Calculations on Li4SiGeS6 (space group Cm) with HSE06 yield a shortest center-to-vertex distance in the S coordination polyhedron of 2.069 Å and a distance from S to its farthest first-shell neighbor of 2.536 Å.
With r2SCAN+rVV10, we obtain for Mo4SSe3Te4 (space group Cm) a shortest center-to-vertex distance in the S coordination polyhedron of 2.403 Å and a distance from S to its farthest first-shell neighbor of 2.433 Å.
Calculations on Sn6S5 (space group C2/m) with r²SCAN yield a shortest center-to-vertex distance in the S coordination polyhedron of 2.634 Å and a distance from S to its farthest first-shell neighbor of 3.377 Å.
Calculations on C2N4O4S3 (space group C2/c) with r2SCAN+D3(BJ) yield a shortest center-to-vertex distance in the S coordination polyhedron of 1.559 Å and a distance from S to its farthest first-shell neighbor of 1.718 Å.
With PBEsol, we obtain for TeS (space group P1) (at 0.5 GPa) (remark: doubtful) a shortest center-to-vertex distance in the S coordination polyhedron of 2.098 Å.
Calculations on monoclinic AgCNS with r²SCAN yield a shortest center-to-vertex distance in the S coordination polyhedron of 1.638 Å and a distance from S to its farthest first-shell neighbor of 1.638 Å.
Calculations on TiSn3S6Se2 (space group C2) with r²SCAN yield a shortest center-to-vertex distance in the S coordination polyhedron of 2.390 Å and a distance from S to its farthest first-shell neighbor of 2.622 Å.
With HSE06, we obtain for Cd8SeS3Te4 (space group Pm) a shortest center-to-vertex distance in the S coordination polyhedron of 2.542 Å and a distance from S to its farthest first-shell neighbor of 2.645 Å.
With PBEsol, we obtain for BiTeS (space group C2/m) a shortest center-to-vertex distance in the S coordination polyhedron of 2.680 Å and a distance from S to its farthest first-shell neighbor of 2.987 Å.
Calculations on C6Cl2N4S2 (space group P21/c) with HSE06+D3 yield a shortest center-to-vertex distance in the S coordination polyhedron of 1.578 Å and a distance from S to its farthest first-shell neighbor of 1.581 Å.
With r2SCAN+D3(BJ), we obtain for Hf3SSe3Te2 (space group Cm) a shortest center-to-vertex distance in the S coordination polyhedron of 2.521 Å and a distance from S to its farthest first-shell neighbor of 2.531 Å.
Calculations on S (space group C2/m) with r2SCAN+D3(BJ) yield a shortest center-to-vertex distance in the S coordination polyhedron of 1.872 Å and a distance from S to its farthest first-shell neighbor of 1.876 Å.
With HSE06+D3, we obtain for AsS (space group C2/c) a shortest center-to-vertex distance in the S coordination polyhedron of 2.220 Å and a distance from S to its farthest first-shell neighbor of 2.228 Å.
Calculations on Cd5BeS3Te3 (space group Cm) with r²SCAN yield a shortest center-to-vertex distance in the S coordination polyhedron of 2.102 Å and a distance from S to its farthest first-shell neighbor of 2.581 Å.
Calculations on ZnCdHg3S2Te3 (space group Pm) with r²SCAN yield a shortest center-to-vertex distance in the S coordination polyhedron of 2.323 Å and a distance from S to its farthest first-shell neighbor of 2.721 Å.
With HSE06, we obtain for monoclinic Ga2S3 (space group Cc) a shortest center-to-vertex distance in the S coordination polyhedron of 2.200 Å and a distance from S to its farthest first-shell neighbor of 2.336 Å.